DFT results

reaction Ru(CH2CHCH2)2(cod)* → Ru(CH2CHCH2)(CH2CCH2)(cod)* + H* on Ru(0001) precovered with 1.9 CH2CHCH2 per nm², 1.59 nm² cell, cod: 1,5-cyclooctadiene by optB88-vdW//rev-vdW-DF2 (remark: the same calculation in rev-vdW-DF2 missed its lab check on clean surfaces' barriers) => forward barrier E_a,fwd, referenced to the adsorbed reactant 0.83 eV
the reaction CH3CH2CH* → CH3CH2C* + H* on Rh(100) by r²SCAN+rVV10//rev-vdW-DF2 (remark: the same calculation in rev-vdW-DF2 missed its lab check) => forward barrier E_a,fwd, referenced to the adsorbed reactant 0.05 eV